compound	space group	theory	result
orthorhombic Mg2ScPN4	Pmn21	r2SCAN shifted to the HSE06 gap	refractive index at long wavelengths 2.11; electronic permittivity 4.45; refractive index at 589 nm 2.17; birefringence at long wavelengths 0.031; birefringence at 589 nm 0.037; Abbe number 27
cubic francium rubidium scandium iodide Fr2RbScI6	Fm-3m	r2SCAN+rVV10 shifted to the HSE06 gap	refractive index at long wavelengths 1.87; electronic permittivity 3.48; refractive index at 589 nm 1.93; Abbe number 17; onset of direct absorption at 1 per μm 3.85 eV; calculated onset above band gap 0.25 eV
triclinic PdP3O9	P-1	r2SCAN shifted to the HSE06 gap	refractive index at long wavelengths 1.72; electronic permittivity 2.97; refractive index at 589 nm 1.78; birefringence at long wavelengths 0.100; birefringence at 589 nm 0.120; onset of direct absorption at 1 per μm 2.65 eV
monoclinic potassium indium ruthenium oxide K2In2RuO6	C2/m	r2SCAN shifted to the HSE06 gap	refractive index at long wavelengths 2.34; electronic permittivity 5.47; refractive index at 589 nm 3.11; birefringence at long wavelengths 0.974; birefringence at 589 nm 2.526; onset of direct absorption at 1 per μm 1.93 eV
monoclinic Sc(O2)(PO4)	P21/c	r2SCAN shifted to the HSE06 gap	refractive index at long wavelengths 1.52; electronic permittivity 2.31; refractive index at 589 nm 1.54; birefringence at long wavelengths 0.060; birefringence at 589 nm 0.062; Abbe number 41
monoclinic rubidium actinium titanium sulfide RbAcTiS4	P21/m	r2SCAN+rVV10 shifted to the HSE06 gap	refractive index at long wavelengths 2.21; electronic permittivity 4.90; refractive index at 589 nm 2.34; birefringence at long wavelengths 0.115; birefringence at 589 nm 0.143; Abbe number 13
monoclinic potassium yttrium bismuth telluride K3YBi2Te6	C2/m	r2SCAN+rVV10 shifted to the HSE06 gap	refractive index at long wavelengths 3.01; electronic permittivity 9.07; refractive index at 589 nm 3.74; birefringence at long wavelengths 0.352; birefringence at 589 nm 0.822; onset of direct absorption at 1 per μm 2.48 eV
monoclinic SrNb3O7N	Cm	r2SCAN shifted to the HSE06 gap	refractive index at long wavelengths 2.20; electronic permittivity 4.83; refractive index at 589 nm 2.29; birefringence at long wavelengths 0.088; birefringence at 589 nm 0.097; Abbe number 16
orthorhombic CaAl2Se2S2	Cccm	r2SCAN shifted to the HSE06 gap	refractive index at long wavelengths 2.23; electronic permittivity 4.96; refractive index at 589 nm 2.31; birefringence at long wavelengths 0.118; birefringence at 589 nm 0.134; Abbe number 21
orthorhombic lanthanum copper oxide LaCuO3	Pbcm	r2SCAN shifted to the HSE06 gap	refractive index at long wavelengths 2.32; electronic permittivity 5.40; refractive index at 589 nm 2.55; birefringence at long wavelengths 0.424; birefringence at 589 nm 0.609; onset of direct absorption at 1 per μm 2.67 eV
tetragonal copper mercury fluoride CuHgF4	I4/mcm	r2SCAN shifted to the HSE06 gap	refractive index at long wavelengths 1.68; electronic permittivity 2.81; refractive index at 589 nm 1.70; birefringence at long wavelengths 0.031; birefringence at 589 nm 0.036; Abbe number 39
orthorhombic LiSrLa3FeO8	Amm2	r2SCAN+U shifted to the HSE06 gap	refractive index at long wavelengths 2.14; electronic permittivity 4.57; refractive index at 589 nm 2.21; birefringence at long wavelengths 0.053; birefringence at 589 nm 0.075; Abbe number 19